Crystal, Space group, Case, Method, ²⁵Mg quadrupolar coupling constant C_Q [MHz], Asymmetry parameter η, Voronoi atomic spin population ρ [electrons], s-projected spin magnetization within the atom's PAW sphere [electrons], Spin-up minus spin-down p occupation in the atom's PAW sphere [electrons], d-orbital spin population in the atom's PAW sphere [electrons]
MgO, #225, "nitrogen replacing oxygen paired with nitrogen replacing oxygen, charge -1, spin 1/2, about D2h symmetry, nucleus: Mg with 2 N at 2.09 to 2.10 Å and 4 O at 2.11 to 2.16 Å, 2.09 Å from the atom with the most spin, mean of 2 alike", HSE06, 7.23, 0.43, -0.001, -0.004, 0.001, 0.003